DFT results

Formula; Space group; Method; Result
Fe2 Pt1 Zr5; I4/mcm, no. 140; r2SCAN; "largest local spin moment inside an integration sphere 2.06 μ_B; ΔE (lowest non-altermagnetic order minus lowest altermagnetic order) -38 meV per magnetic atom"
Cu1 Ga1 Ge2 Sr1; I-4m2, no. 119; r2SCAN; "average Bader volume of Sr 18.6 Å^3; average Bader volume of Cu 16.5 Å^3; average Bader volume of Ga 17.9 Å^3; average Bader volume of Ge 23.0 Å^3"